{"compound": "Cu2Te2Se", "space_group": "R-3m", "method": "PET-MAD-S 1.6 (machine-learned potential)", "heat of formation [eV atom⁻¹]": 0.00}
{"compound": "intermetallic LuZnGa5", "space_group": "P4/mmm", "method": "hybrid DFT (HSE06)", "heat of formation [eV atom⁻¹]": -0.23}
{"compound": "intermetallic BaLaAu2Zn2", "space_group": "P-3m1", "method": "BLYP", "heat of formation [eV atom⁻¹]": -0.73}
{"compound": "ZnHgTeSe", "space_group": "Cm", "method": "DFT (LDA)", "heat of formation [eV atom⁻¹]": -0.27}
{"compound": "Ag2In", "space_group": "Immm", "method": "optPBE-vdW", "heat of formation [eV atom⁻¹]": -0.01}
{"compound": "Ir4As4TeSe3", "space_group": "R3", "method": "DFT (PBEsol)", "heat of formation [eV atom⁻¹]": -0.51}
{"compound": "Cd3Be3S5Te", "space_group": "P3m1", "method": "DFT (r2SCAN)", "heat of formation [eV atom⁻¹]": -0.75}
{"compound": "TiHfNbC3 (titanium hafnium niobium carbide)", "space_group": "Imm2", "method": "hybrid DFT (HSE06)", "heat of formation [eV atom⁻¹]": -0.92}
{"compound": "Sc3GaO (scandium gallium oxide)", "space_group": "Pm-3m", "method": "DFT (PBEsol)", "heat of formation [eV atom⁻¹]": -1.63}
{"compound": "NiYSe (nickel yttrium selenide)", "space_group": "Amm2", "method": "hybrid DFT (HSE06)", "heat of formation [eV atom⁻¹]": -1.24}
{"compound": "intermetallic Al3CuNi2", "space_group": "Imma", "method": "DFT (r2SCAN)", "heat of formation [eV atom⁻¹]": -0.41}
{"compound": "intermetallic Rh3Al5", "space_group": "P-6m2", "method": "DFT (LDA)", "heat of formation [eV atom⁻¹]": -0.58}
{"compound": "Cu3SbTe2S2", "space_group": "Cmm2", "method": "SevenNet-0 (machine-learned potential)", "remark": "doubtful: it relaxed to a cell whose proportions differ from the given one's by over 8%", "heat of formation [eV atom⁻¹]": -0.17}
{"compound": "intermetallic TaNbMoNi", "space_group": "F-43m", "method": "mBEEF", "heat of formation [eV atom⁻¹]": -0.07}
{"compound": "intermetallic MoIr2Cu", "space_group": "I4/mmm", "method": "DFT (PBEsol)", "heat of formation [eV atom⁻¹]": -0.12}
{"compound": "CdPbTeO6", "space_group": "P312", "method": "r2SCAN+rVV10", "heat of formation [eV atom⁻¹]": -1.16}